Simulation summary

r²SCAN run on CoPS [Pca2_1, No. 29] (remark: signs depend on the cell's orientation) finished: piezoelectric strain coefficient (d15) = 0.7 pC/N, piezoelectric strain coefficient (d24) = 0.3 pC/N, piezoelectric strain coefficient (d31) = 0.5 pC/N, piezoelectric strain coefficient (d32) = -0.3 pC/N, piezoelectric strain coefficient (d33) = -0.1 pC/N
r²SCAN run on Ag2MgSiS4 [I-4] (remark: signs depend on the cell's orientation) finished: electrons' part of the Pockels coefficient (r41) = -0.58 pm/V, electrons' part of the Pockels coefficient (r63) = -0.54 pm/V, electrons' part of the Pockels coefficient (r51) = 0.34 pm/V, electrons' part of the Pockels coefficient (r13) = 0.32 pm/V
r²SCAN with spin–orbit coupling run on Li3RhH4 [Cmcm, No. 63] (remark: The undoped crystal's own electrons and holes change the coefficient by 10 μV/K or more up to 10¹⁹ per cm³ at 600 K and up to 10²⁰ at 900 K, and the second set's often at heavier doping and lower temperature too. Those values, of which some even have their sign reversed, hang on the gap, and on giving electrons and holes the same relaxation time. r2SCAN usually makes a gap too narrow. HSE06 gives these bands a gap of 1.00 eV) finished: undoped Seebeck coefficient with scattering by density of states (300 K) = -815 μV/K, undoped Seebeck coefficient with scattering by density of states (600 K) = -381 μV/K, undoped Seebeck coefficient with scattering by density of states (900 K) = -223 μV/K
r²SCAN with spin–orbit coupling run on CuCd2GaSe4 [I-42m], electrons (remark: The undoped crystal's own electrons and holes change the coefficient by 10 μV/K or more up to 10¹⁸ per cm³ at 900 K, and the second set's often at heavier doping and lower temperature too. Those values hang on the gap, and on giving electrons and holes the same relaxation time. r2SCAN usually makes a gap too narrow. HSE06 gives these bands a gap of 1.29 eV) finished: Seebeck coefficient at 600 K (doping 1e+18 per cm³) = -275 μV/K, Seebeck coefficient at 600 K (doping 1e+19 per cm³) = -116 μV/K